First-principles data

orthorhombic GaAl2Sb2As(100) slab [#44], 4.3 Å thick film by r2SCAN+D3(BJ) → ionization potential (IP) 5.4 eV
orthorhombic WGeSi(100) slab [#72], 12.0 Å thick film by r2SCAN → electron work function 4.5 eV
tetragonal CsBr [#139], H_i (q = 0) center, 32-atom supercell at -1.5% (001) epitaxial strain by PBE (remark: doubtful) → maximum site-projected spin moment 0.800 Bohr magnetons
tetragonal Li3Cl2I(100) slab [#139], 5.8 Å thick film by LDA (remark: doubtful: the cell's symmetry or starting geometry may have kept it from a lower structure) → electron affinity 2.3 eV